Calculations on a (101)-oriented film of NbIr (roughly 9 Å in thickness, outermost Nb sites occupied by V) with PBEsol yield a magnetic moment per atom of 0.26 μB/atom.
Calculations on monoclinic Mg2Au3Ag3Hg (Cm) with MACE-MPA-0 (machine-learned potential) yield a volume per atom of 18.4 Å3/atom.
Calculations on an isolated sheet of monoclinic CaMnCl4 (P2/m) (N = 2 layers) with BEEF-vdW yield a magnetic moment per atom of 0.83 μB/atom.
Calculations on a monoclinic MgHg2SeTe2(010) slab (Cm) (slab thickness = 9.0 Å) with PET-MAD-S 1.6 (machine-learned potential) yield a γ_surf of 0.25 J/m2.
Calculations on triclinic As5P3 (P1) with r2SCAN+rVV10 (remark: doubtful: the gap is so narrow that the bands may be crossed or inverted) yield a calculated bandgap of 0.07 eV.
Calculations on monoclinic Mn4PdPtNi6 (C2/m) with optPBE-vdW (remark: doubtful: it includes the strain energy of another functional's geometry) yield a mixing energy relative to Mn2PtNi3 and Mn2PdNi3 in the Cmmm structure of -1.509 meV atom⁻¹.
With r²SCAN, we obtain for triclinic Si8Ge3Sn5 (P1) an a-axis lattice constant of 4.126 angstrom, a unit-cell parameter b of 9.223 angstrom and a lattice parameter c of 10.89 angstrom.
With r2SCAN+rVV10, we obtain for an isolated sheet of rhombohedral TiZrTaSe6 (R3) (N = 2 layers) a density of electronic states g(E) within roughly 0.2 eV on either side of the Fermi level of 0.435 states/eV per atom.
With HSE06, we obtain for monoclinic Ca3Ga4Al2 (C2/m) (remark: doubtful: it includes the strain energy of another functional's geometry) an E_f of -0.45 eV atom⁻¹.
With HSE06, we obtain for a tin-on-vanadium substitution in hexagonal V2NAs (P63/mmc) (1-in-16 replacement) a density of electronic states g(E) within roughly 0.4 eV on either side of the Fermi level of 0.476 states/eV per atom.
With r²SCAN, we obtain for orthorhombic Nb2MoSiGe (Pmc21) a compression modulus of 206 GPa.
Calculations on Nb substituting for Si in TaSi2 (P3112) (1 in 18) with SCAN+rVV10 yield a density of electronic states g(E) within roughly 0.4 eV on either side of the Fermi level of 0.322 states/eV per atom.
With HSE12s, we obtain for Au substituting for Sn in NiAs-type SnCu (P63/mmc) (1 in 16) a density of electronic states g(E) within roughly 0.4 eV on either side of the Fermi level of 0.265 states/eV per atom.
With r²SCAN, we obtain for tetragonal Ti3CrRu4 (P4/mmm) an a-axis lattice constant of 3.057 angstrom, a lattice parameter c of 12.14 angstrom, a ρ of 8.781 g/cm³, a nearest-neighbor distance averaged over all atoms of 2.636 angstrom and a shortest interatomic distance d_min of 2.628 angstrom.
Calculations on a trigonal Pd2CuAl3(11-20) slab (P-3m1) (slab thickness = 4.3 Å) with r²SCAN yield a work function φ of 4.76 eV.
Calculations on a zirconium-on-lanthanum substitution in monoclinic LaNi2O4 (C2/c) (1-in-4 replacement) with PBEsol+DMFT yield a largest long-lived d-shell local moment in the paramagnetic state of 1.601 Bohr magnetons and a highest instantaneous on-site magnetic moment of the d electrons of 1.745 Bohr magnetons.
Calculations on monoclinic Sr3In2As4 (C2/m) with SevenNet-l3i5 (machine-learned potential) (remark: without LO-TO splitting) yield a highest phonon wavenumber at q = 0 (without LO–TO splitting) of 189 1/cm.
Calculations on monoclinic Ag2Te2Se (C2/m) with PBEsol yield a volume per atom of 25.2 Å3/atom.
With r2SCAN-L, we obtain for an isolated sheet of monoclinic WSnS2Se2 (Cm) (1L nanosheet) (remark: doubtful: it includes the strain energy of another functional's geometry) an E_f of -0.28 eV atom⁻¹.
With r2SCAN+rVV10, we obtain for a neutral Co-on-Zn antisite (site 1 of 4) in Co2AgZn9 (P4/mmm) (48-atom cell, from the pure elements) an E_f of -0.08 eV.
With r2SCAN+D3(BJ), we obtain for Bi2Sb4SeTe8 (C2/m) a CBM effective mass of 0.12 m_e.
Calculations on a neutral Ga vacancy (5-fold site) in Sr2Pt4NiGa3 (P-4m2) (30-atom cell) with PBEsol yield a density of electronic states g(E) within roughly 0.4 eV on either side of the Fermi level of 0.526 states/eV per atom.
Calculations on a neutral nitrogen vacancy defect (next to 1 In and 5 Y) in tetragonal YScInN3 (P4/nmm) (48-site supercell, all Δμ = 0 relative to the elemental phases) with HSE06 (remark: doubtful: it includes the strain energy of another functional's geometry) yield an E_f of 3.33 eV.
Calculations on Sc2Mo2C3 (C2/m) with PET-OMat-S (machine-learned potential) yield a volume per atom of 13.1 Å3/atom.
Calculations on a (100)-oriented film of Pt2Al (roughly 11 Å in thickness, outermost Pt sites occupied by Ir) with PBEsol yield a calculated bandgap of 0.00 eV.
Calculations on CrRu3 (Pmmn) with HSE06 yield a calculated bandgap of 0.00 eV.
With HSE06, we obtain for a (110) film of TiRuRhZn (about 9 Å thick, with Ir for the outermost Rh) a work function φ of 4.67 eV.
With r²SCAN, we obtain for a neutral Cu vacancy (next to 4 Au and 8 Cu) in AuCu4 (Immm) (35-atom cell) an average displacement of first-nearest-neighbor atoms away from the defect site of -0.029 angstrom and a maximum displacement of a host atom from its unrelaxed position of 0.073 angstrom.
With HISS, we obtain for a tetragonal LaNiRuGe2(100) slab (I-4m2) (slab thickness = 6.1 Å) (remark: doubtful: it includes the strain energy of another functional's geometry) a γ_surf of 1.69 J/m2.
Calculations on a (001) film of La3Pt2Cu4 (about 8 Å thick ({10-11} on the underlying hexagonal axes), with Ag for the outermost Cu) with vdW-DF yield a density of electronic states g(E) within roughly 0.2 eV on either side of the Fermi level of 0.617 states/eV per atom.
Calculations on neutral antisite magnesium on the zinc sublattice in trigonal Mg2ZnSb2 (P3m1) (45 atoms/cell) with r²SCAN yield an average displacement of first-nearest-neighbor atoms away from the defect site of 0.061 angstrom and a maximum displacement of a host atom from its unrelaxed position of 0.143 angstrom.
With r²SCAN, we obtain for a hexagonal Y3Ir2AgIn3(10-10) slab (P-62m) (slab thickness = 6.6 Å) (remark: doubtful) a density of electronic states g(E) within roughly 0.2 eV on either side of the Fermi level of 0.786 states/eV per atom.